orthorhombic VMoGe4 [Cmmm] by r2SCAN meta-GGA -> calculated band gap Eg 0.00 eV
rhombohedral SnSb3 [R-3m], Sb-site Al, 1 in every 24 substituted by r2SCAN meta-GGA -> substitutional energy 0.68 eV
monoclinic Co3In2O8 [C2/m] by HSE12 -> volume 10.2 Å^3/atom
monoclinic PtPdTeSe3 [Pc] by r2SCAN meta-GGA -> N(E) within ~0.4 eV of EF 0.275 states/eV per atom
orthorhombic Co2Cu4AgAl [Pmm2] by EAM (force field) -> bulk modulus K 107 GPa
orthorhombic Mg3IrCu(010) surface [Cmcm], 16.4 Å slab by r²SCAN+SOC (remark: doubtful: it includes the strain energy of another functional's geometry) -> surface energy γ 0.58 J/m2
orthorhombic AuAl [Pnma] by r²SCAN+rVV10 -> N(E) within ~0.4 eV of EF 0.224 states/eV per atom
FeCoPt4Ni2 [I4/mmm] by HSE06 hybrid DFT (remark: doubtful: the cells may be in different spin or electronic states, so their differences needn't come from the stated change) -> total magnetic moment per atom 1.15 μ_B/atom
TaCu2Al [P4mm] by SevenNet-l3i5 (machine-learned potential) -> lowest optical phonon frequency at Γ (imaginary shown as negative) 112.6 cm^-1
monoclinic Mn2Fe3Pd [C2/m] by DFT (PBEsol) (remark: doubtful; without LO-TO splitting) -> highest Γ-point phonon frequency 264 cm^-1
hexagonal Mg7Ga4 [P-6m2], Ga-site Si (11-fold site), 1 in every 12 substituted by TM (remark: doubtful: it includes the strain energy of another functional's geometry) -> substitutional energy 0.11 eV
monoclinic AgBrCl [Cm], atomically thin sheet, layer count 2 by mBEEF -> calculated band gap Eg 0.00 eV
tetragonal TiNi2Al5 [I4/mmm] by r2SCAN meta-GGA -> heat of formation -0.58 eV per atom
orthorhombic YCo2Ga2 [Cmme] by r²SCAN+SOC -> N(E) within ~0.4 eV of EF 0.668 states/eV per atom
IrRh2Co4 [C2/m] by HSE12s -> N(E) within ~0.4 eV of EF 0.373 states/eV per atom, spin polarization around the Fermi energy -35.50 %, largest local spin magnetic moment μ_spin 2.499 Bohr magnetons
cubic AlNbO4 [F-43m], neutral Nb monovacancy, 24 atoms per supercell by HLE16 -> total spin magnetic moment of the cell 5 Bohr magnetons, largest local spin magnetic moment μ_spin 1.064 Bohr magnetons